formula, case, theory, remark, out-of-plane εr between E = −1 and +1 MV/cm, out-of-plane induced polarization at 1 MV/cm [μC cm⁻²], energy density ∫E dP on charging to 1 MV/cm along the surface normal [J/cm³]
RP-phase Sr4Ti3O10, "(001) film at -3% biaxial strain, space group Cmce, the ideal Ruddlesden-Popper cell's axes a ≤ b, single domain at 0 K and fixed strain", LDA, the same calculation in r2SCAN+rVV10 missed its lab check; the Ruddlesden-Popper cell can't hold tilts that may lower it, 53.8, 4.68, 2.32